When N adatom on Rh(111) with a preadsorbed methylcyclopentadienyl coverage of 1.9 nm⁻² (1.57 nm² cell) is calculated with optB88-vdW//rev-vdW-DF2 (remark: the same calculation in rev-vdW-DF2 missed its lab check on clean surfaces), the formation energy referenced to gas-phase NH3 and H2 is 0.35 eV.
We ran r2SCAN+rVV10 on Cs adatom on free-standing 1H-MoSe2 monolayer with a Mo monovacancy (at the transition state for passing through) and found that its distance of the atom from the monolayer mid-plane is 0.00 Å, its Bader charge of Cs is 0.61 e, its Cs magnetic moment (Hirshfeld) is 0.03 μB, its total magnetic moment is 1 μB, its minimum Cs–Se distance is 3.00 Å and its minimum Cs–Mo distance is 3.53 Å.
When the aqueous oxidation of the Si-Si bond of SiF-Si across the dimer of a nine-atom cage cut from Si(100) and capped with H (a cluster model of silicon) by HO2⁻ (3 further explicit waters, etchant at 1 mol/L, multistep oxidation) is calculated with ωB97M-V/C-PCM//B3LYP-D4 (remark: this method missed its lab check; no saddle was found, so a constrained structure stands in for it), the first transition-state free energy referenced to the reactants at infinite separation (silicon–oxygen bond formation, 25 °C) is 32.9 kJ/mol.
When the Al–C complex (AlB–CB) in hexagonal boron nitride (at the measured lattice, charge 0, spin 1/2, about C1 symmetry, nucleus: Al with 4 N at 1.75 to 2.09 Å, part of the defect, 2.72 Å from the atom with the most spin) is calculated with HSE06 (remark: the isotropic part lacks core polarization), the ²⁷Al isotropic hyperfine coupling constant is 23.7 MHz and the ²⁷Al anisotropic hyperfine constant b (A∥ = a + 2b) is 2.60 MHz.
When Co diffusion along the coincidence interface of Cu(111) with two sheets of 2H-MoS2 (matched at 19:12 surface cells, rotated by 6.6°, MoS2 strained by -0.2% and -0.2%) is calculated with RPBE+D4 (remark: the same calculation in r2SCAN missed its lab check; an idealized interface), the total activation energy for diffusion along [-101] is 1.66 eV, the total activation energy for diffusion along [1-21] is 1.66 eV, the activation energy difference relative to bulk diffusion, along the easiest direction is -1.07 eV and the ΔQ + E_seg for the direction of lowest activation energy, with ΔQ = Qgb − Q_bulk is -1.30 eV.
When a C atom (in C10H10O3Sc; bonded to H, 2 C and Sc; C-C 1.47 to 1.52 Å, C-Sc 2.31 Å) of the adsorbed product of the step O-Sc(C5H5)2* + O3 → O-Sc(C5H5)(C5H5O3)* (earlier: ScCp3 binds at O-H and loses Cp as CpH) on α-cristobalite SiO2(101) with 4.9 single silanols per nm² (coverage 0.61 per nm²) is calculated with PBEsol ΔSCF on r2SCAN+rVV10 geometries (remark: not checked against measurements; the product may have lower forms), the core-level C 1s binding-energy shift (relative to C bonded to H, 2 C and Sc in gaseous ScCp3) is -0.61 eV.
We ran ωB97M-V//ωB97X-D3(BJ) on the gas-phase dissociative electron attachment e⁻ + MnCp(CO)2(PH3) → MnCp(CO)(PH3)⁻ + CO (remark: not checked against measurements; the double hybrid and the other functionals disagree) and found that its thermochemical threshold at 0 K is 1.21 eV.
When a Zn atom (bonded to 1 N at 1.93 Å and 3 O at 1.95 to 2.17 Å; bonded to the added N; 2.9 Å into the amorphous InGaZn4O7 from the interface) at an O vacancy with added N (charge 0; spin moment 1 μB; 2.2 Å into the amorphous InGaZn4O7 from the interface) in a stack of amorphous Al2O3 on amorphous InGaZn4O7 is calculated with HSE06 ΔSCF (remark: atoms' shifts narrowly missed their lab check; one small model of the interface; the mean of any spin-split line), the Zn 2p core-level shift relative to the same atom in the defect-free structure is -0.25 eV.